Calculated properties

Task: estimate the ωB97M-V with measured sublimation enthalpies and rev-vdW-DF2's formation energy of the solid result for the gas-to-solid reaction forming one NiSi₂(s) from Ni(CH₂CHCH₂)₂(g) and 4 SiH₄(g), with 2 SiH₃CH₂CHCH₂(g) and 5 H₂(g) as by-products (remark: this method missed its lab check).
Answer: ΔH_rxn(298 K) -3.33 eV

Q: What does r2SCAN+rVV10 give for the band of the O-H stretch of hydrogen-bonded OH bonded to Si (one mode per cell) at the reacting site after the step O-SiMe3* + MoO2Cl2 → O-MoO2Cl* + SiMe3Cl (earlier: SiMe3(NMe2) binds at O-H and loses NMe2 as HNMe2) on α-cristobalite SiO₂(101) surface with 4.9 single silanol groups per nm² (slab model with a cell area of 1.6 nm²) (remark: the product may have lower forms)?
A: The bond length averaged over the stretching bonds is 0.973 Å, the axial component of the bond's Cartesian interatomic force constant is 43.8 eV/Å² and the H···O hydrogen-bond length is 1.83 Å.

Q: What does LAK ΔSCF on r2SCAN geometries give for a Zn atom (with a share of the trapped electrons; neighbours O at 1.97, 2.00 and 2.00 Å; nearest metal Zn at 2.35 Å; 4.81 Å from the defect) at interstitial H (charge -1; as a hydroxyl; nearest metals Zn at 2.4 Å, Zn at 2.5 Å, Zn at 2.6 Å, Zn at 2.6 Å and Zn at 2.8 Å) in amorphous Ga-Zn-O with Ga:Zn = 1:5 (remark: not checked against measurements; a learned potential made the glass; it may ionize in a larger cell; metals trap two of the electrons, and in HSE06 such forms are almost never as stable as charge +1; includes a lasting rearrangement of the glass; without the cell's charged background, about 0.2 eV higher per unit of positive charge)?
A: The Zn 2p chemical shift in binding energy, referenced to the average of all Zn sites in the defect-free film is -0.38 eV.

Task: estimate the r2SCAN with HSE06 band edges result for P on O's site in wurtzite ZnO (P63mc) (in the growth that favours it most, with chemical potentials relative to the elements of -0.73 eV for P and -3.28 eV for O) (remark: an unsure finite-size correction; not checked against measurements).
Answer: defect formation energy of the +7 charge state for EF at the valence band edge -3.54 eV, defect formation energy of the +6 charge state for EF at the valence band edge -3.78 eV, defect formation energy of the +5 charge state for EF at the valence band edge -4.25 eV, defect formation energy of the +3 charge state for EF at the valence band edge -1.87 eV and defect formation energy E^f for a mid-gap Fermi level 1.95 eV

Q: What does r2SCAN give for polar orthorhombic (Pca21) Hf0.5Zr0.5O2 with La on 3.12% of the cation sites and H on 1.56% of the anion sites (stress-free, one quasi-random Zr16Hf15LaO63H cell, uniform polarization reversal with the polar and spacer layers swapping roles) (remark: not checked against measurements)?
A: The energy difference between the reversed and initial states at fixed dopant positions is 14.1 meV per formula unit and the c-axis spontaneous polarization, half the polarization change on switching is 49.7 μC/cm2.

Task: estimate the PBEsol (partly with r2SCAN force constants) + T-matrix and Boltzmann transport result for Alᵢ in cubic indium phosphide (F-43m) (charge state +2, 1 unpaired electron, free-carrier scattering neglected, defect concentration 1 × 10²⁰ cm⁻³) (remark: the same calculation in r2SCAN missed its lab check on dopants that give free carriers; the defect's scattering is probably a little low; leaves out scattering by the defect's spin or reorientation).
Answer: κ_lat(200 K) 32.9 W m-1 K-1, κ_lat(400 K) 17.5 W m-1 K-1 and κ_lat(600 K) 11.8 W m-1 K-1

Q: What does transition-state theory on r2SCAN+rVV10 give for the etch step (*O)2Si(OH)2 + H2O(g) → (*O)Si(OH)3 + *OH (H2O breaking the Si-O back bond; once the site has reacted with 1 H2O) on NH₂/OH/NH-terminated a-Si₂N₂O (1.7, 3.4 and 3.4 groups/nm², respectively) (initial d(Si-O) = 1.60, 1.63, 1.63, 1.63 Å at the reacting Si, 1.60 Å bond broken, cell area 1.18 nm²) (remark: this method missed its lab check on barriers; its edge-sharing tetrahedra may be unusually reactive; one patch of a glass that a learned potential made; one site of one small amorphous model; the surface is metastable, as it has a lower form)?
A: The log₁₀ of the barrier-crossing rate (s⁻¹ per free site) from the gas phase at 250 °C and 1 Torr is -5.6, the log₁₀ of the barrier-crossing rate (s⁻¹ per free site) from the gas phase at 600 °C and 1 Torr is -2.7, the log10 of the elementary-step rate constant in s⁻¹ from the adsorbed state at T = 25 °C is -12.1, the log10 of the elementary-step rate constant in s⁻¹ from the adsorbed state at T = 250 °C is -1.7 and the log10 of the elementary-step rate constant in s⁻¹ from the adsorbed state at T = 600 °C is 3.8.

Q: What does r2SCAN give for the recoil ejection of SiO from the surface of oxygen-modified β-Si₃N₄(10-10) (formerly bare, 2 N substituted by 3 O, 6.0 per nm²) (kick along the outward normal to the entire SiO group with the ligands it shares with neighbours, 3 Si–O and 1 O–Si surface bonds, Si 2.42 Å beneath the top atom, cell area 1.32 nm², 0 K) (remark: not checked against measurements)?
A: The neutral SiO removal energy at frozen geometry is 17.29 eV.